{"formula": "alpha-quartz SiO2", "sg": "P3221", "case": "C on Si's site next to Ge on Si's site, charge 0, C1 symmetry, local vibrational mode: the 4th highest of 5, in a phonon gap", "xc": "DFT-r2SCAN", "remark": "its lab check passed, but had no case like this", "ν_harm [cm^-1]": 934, "harmonic vibrational wavenumber after ¹²C → ¹³C isotopic substitution of the defect's C [cm^-1]": 924}
{"formula": "Si(100)-(2×1), with one NH2 and one H on each dimer, and every NH2 on the same side of the row", "case": "band of the Hf-Cl stretch of Cl bonded to Hf (mixed with the motion of the slab's own bonds; the higher in wavenumber of 2 such; one mode per cell) at the reacting site after the step N-H* + HfCl4 → N-HfCl3* + HCl, 1.2 nm² cell", "xc": "DFT-PBEsol", "remark": "the product may have lower forms; less sure, as it couples to atoms that were held", "ν̃_harm [cm^-1]": 376}
{"formula": "β-Si3N4", "case": "pair made of a Si antisite on the N site and a Ge dopant on a Si site, charge +3, Cs symmetry, local vibrational mode: the 3rd highest of 4, mostly of atoms other than the defect's Si, in a phonon gap", "xc": "HSE06 at r²SCAN's lattice", "remark": "its lab check passed, but had no case like this; may lie within the host's longitudinal optical band", "ν_harm [cm^-1]": 767}